Simulation summary

| Compound | Symmetry | Functional | Remark | Enthalpy of mixing ΔH_mix with respect to pure P63/mmc zinc and P63/mmc magnesium [meV/atom] |
|---|---|---|---|---|
| hexagonal Mg₇Zn | P6̄m2 | LAK | doubtful: it includes the strain energy of another functional's geometry | -1.635 |